At the HISS level, orthorhombic Nb-Mo-Mn compound Nb6Mo5Mn (Immm, #71) shows a computed energy band gap of 0.00 eV.

According to HSE06, a (11-20) slab of rhombohedral niobium gallium carbide (Nb2GaC) (R-3m, #166) (9.4 Å film) (remark: doubtful: it includes the strain energy of another functional's geometry) has a surface formation energy of 2.54 J m⁻².

According to r2SCAN, a (001) slab of tetragonal ruthenium palladium nickel germanide (RuPd2NiGe2) (P42/nmc, #137) (12.7 Å film) has an E_vac − EF of 4.65 eV.

At the r²SCAN+D3(BJ) level, substitutional cesium on the strontium site (site 2 of 2) in rhombohedral Sr3Bi2S4Te2 (R-3m, #166) (1 in 9) (remark: doubtful: the moment doesn't fit the electron count, so bands are partly filled on this k-mesh) shows a cell spin magnetic moment of 0.778 Bohr magnetons and a highest spin moment of any atom of 0.281 Bohr magnetons.

At the PBEsol level, tetragonal platinum cadmium silicide (Pt5CdSi) (P4/mmm, #123) shows a cell volume per atom of 15.6 Å³ per atom.

At the LDA (VWN) level, D03 Fe3Ga (remark: doubtful: the average over energy may be far from the value at the Fermi level itself, and can even change the other way) shows a density of states within about 0.4 eV of the Fermi energy of 1.077 states/eV per atom and a spin polarization around the Fermi energy of -16.51 %.

According to r²SCAN+SOC, a neutral Bi vacancy in Hf3B2Bi (P63/mmc) (36-atom cell, from the pure elements) (remark: doubtful: it includes the strain energy of another functional's geometry) has a defect formation energy of 1.80 eV.

At the PBEsol level, a (11-20) slab of rhombohedral Ti-Mo compound Ti2Mo3 (R-3m, #166) (13.2 Å film) shows an E_vac − EF of 4.65 eV.

According to r²SCAN+D3(BJ), Sb substituting for Sn (site 3 of 5) in CdSn5O6 (P1) (1 in 15) (remark: doubtful: the cell may not be fully relaxed) has a cell parameter a of 5.363 angstrom, a b lattice parameter of 5.893 angstrom, a c-axis length of 7.403 angstrom and a relative change in volume per atom of -0.669 %.

According to PET-MAD-S 1.6 (machine-learned potential), a neutral interstitial hydrogen atom in rhombohedral Zr5C3N2 (R-3m, #166) (40-atom cell, from the pure elements) has a defect formation energy of 0.96 eV.

According to HSE06, hexagonal Hf-Au-Al compound HfAuAl (P-6m2, #187) has a computed energy band gap of 0.00 eV.

At the PBEsol level, cubic ordered BaMg0.25Cd0.75 (Im-3m, #229) shows a bulk modulus of 22 GPa.

According to HSE06, substitutional iron on the titanium site (site 1 of 2) in tetragonal hafnium titanium niobium nitride (HfTi2NbN4) (P4mm, #99) (1 in 8) (remark: doubtful: it includes the strain energy of another functional's geometry) has a substitutional energy of 3.09 eV.

At the rVV10 level, trigonal lithium palladium bromide (Li2PdBr6) (P-31m, #162) shows a CBM effective mass of 1.79 m_0.

According to r2SCAN, a (001) slab of orthorhombic W-Ir-Al compound WIr2Al8 (Immm, #71) (5.5 Å film) has a mean nearest-neighbor separation of 2.542 angstrom, a z_max − z_min of the slab's atomic positions of 3.984 angstrom and a closest atom–atom distance of 2.462 angstrom.

At the r2SCAN level, substitutional manganese on the molybdenum site in Cr3Si-type Mo3Pt (1 in 24) shows a density of states within about 0.4 eV of the Fermi energy of 0.944 states/eV per atom, a spin polarization around the Fermi energy of -2.05 %, a cell spin magnetic moment of 2.339 Bohr magnetons and a highest spin moment of any atom of 3.425 Bohr magnetons.